Calculated properties

CH₃OH(ads) on Ru(101̄5) precovered with cyclopentadienyl (Cp) groups at 1.8 per nm², 1.69 nm² cell | r²SCAN+rVV10//rev-vdW-DF2 (remark: the same calculation in rev-vdW-DF2 missed its lab check on clean surfaces) | energy of adsorption (negative = exothermic) -0.93 eV
Al(CH₃)₃ on the hfac-covered Rh(211) surface (1.7 hfac nm⁻²), 1.78 nm² cell, hfac: hexafluoroacetylacetonate | optB88-vdW//rev-vdW-DF2 (remark: the same calculation in rev-vdW-DF2 missed its lab check on clean surfaces; the layer rearranges into a higher form than its reference, and a lower one may exist; an adsorbed state may be short-lived; it may split as it lands; the layer has a lower arrangement that the search missed; the search may have missed a lower arrangement of the layer) | energy of adsorption (negative = exothermic) -2.12 eV
Mo(N(CH₃)₂)4 adsorbed on the Mo(321) surface carrying 7.2 preadsorbed C atoms per nm², 1.67 nm² cell | RPBE//rev-vdW-DF2 (remark: the same calculation in rev-vdW-DF2 missed its lab check on clean surfaces; the surface itself rearranges; an adsorbed state may be short-lived) | energy of adsorption (negative = exothermic) -1.46 eV
XeF2 adsorbed on GaN(0001), with OH on three in four of the top Ga atoms and H2O on the rest, coverage 0.95 per nm², intact | rev-vdW-DF2//r²SCAN+rVV10 (remark: not checked against measurements; the slab has an unscreened polarization field; the surface is metastable, as it has a lower form; at best metastable, as a reacted form is lower in r2SCAN+rVV10) | adsorption energy, defined as E(adsorbate/surface) − E(surface) − E(free adsorbate) -0.34 eV